Crystal, Symmetry, Case, Functional, Remark, Ionisation energy [eV]
CdZnSeTe(11-20) surface, "R3m, No. 160", film thickness 8.6 Å, HSE06@PBE, -, 5.99
ZnSiAsBi, R3m, "(11-20) surface, 4.2 Å film", PBEsol, -, 4.94
In3GaSe4, "Pm, No. 6", "freestanding sheet, 2 ML", LDA, doubtful, 5.73
Mg2Sn3O8(100) surface, "C2/m, No. 12", film thickness 9.9 Å, PBE+D3(BJ), -, 6.57
Sr4PdPb(100) surface, "Pmn2_1, No. 31", film thickness 8.0 Å, vdW-DF-cx, -, 1.46
silver nitrite (AgNO2), "Imm2, No. 44", "freestanding sheet, 3 ML", optB88-vdW, -, 6.58
MgZnO2(11-20) surface, "P3m1, No. 156", film thickness 9.9 Å, r²SCAN+rVV10, -, 6.01
lonsdaleite germanium(0001) surface, -, "d_slab = 6.6 Å, hydrogen termination", PBEsol, -, 4.48